Simulation summary

compound  system  method  remark  result
layer of N adatoms on Ru(10-11)  10.6 N atoms/nm²  rev-vdW-DF2  this method missed its lab check on pure metals; metastable, as a structure with two adatoms bonded lies lower  average binding energy per N with μ_N = E(NH₃, g) − (3/2) E(H₂, g), negative if exothermic 0.37 eV
the reaction SiF3CH3* → SiF2CH3* + F* on Ni/Si-terminated NiSi(010) (axes b < a < c)  -  harmonic transition-state theory on RPBE//rev-vdW-DF2  -  base-10 logarithm of the per-site reverse rate constant in s⁻¹ at 300 °C and unit coverages -0.2; log10 of the reaction probability per gas-surface collision at 300 °C -14.9